Simulation summary

When ZnCd$_2$Te$_3$ (No. 36) is calculated with PET-MAD-S 1.6+D3(BJ) (machine-learned potential), the transverse speed of sound in a polycrystal is 1.618 km/s and the elastic Debye temperature is 170.2 K.
When La2ZnCd (Pmm2) is calculated with hybrid DFT (HSE06), the density of states within about 0.2 eV of the Fermi level is 0.998 states/eV per atom and the mean Fermi velocity is 3.331 10⁵ m/s.